DFT results

## protolysis transition state (RhCl(CO)2 + CH3C(O)OH → Rh(CH3C(O)O)(CO)2 + HCl, gas phase), singlet path
ωB97X-D3(BJ) results
magnitude of the imaginary wavenumber: 139 cm⁻¹
Hirshfeld fragment charge (first reactant): 0.17 e